Computed values

Calculations on Ti(C6H6)2 adsorbed on Si-terminated C54-TiSi2(111) precovered with 15.4 Si per nm² (1.82 nm² cell) with rev-vdW-DF2 (remark: the surface itself rearranges; the layer is metastable) yield a shortest bond from adsorbate Ti to surface Si of 2.67 Å, a longest Ti-C bond length within the adsorbate of 2.40 Å and a longest C-C bond length within the adsorbate of 1.43 Å.

With rev-vdW-DF2, we obtain for TiCpCl adsorbed on Si-terminated TiSi(210) (axes b < c < a) a shortest bond from adsorbate Ti to surface Si of 2.46 Å, a shortest bond from adsorbate Ti to surface Ti of 2.98 Å, a shortest bond from adsorbate C to surface Ti of 2.63 Å, a shortest bond from adsorbate Cl to surface Ti of 2.45 Å, a longest Ti-C bond length within the adsorbate of 2.38 Å and a longest C-C bond length within the adsorbate of 1.43 Å.